DFT results

[BEEF-vdW] rhombohedral Si13C12N (space group R3, No. 146), compare: mixture: BEEF-vdW formation energy = -0.228 eV/atom, BEEF-vdW ensemble standard deviation of the formation energy = 0.103 eV/atom, ensemble uncertainty of the reaction energy for formation from the competing phases = 17 meV/atom, ensemble fraction with E < E(competing-phase mixture) = 0.00 %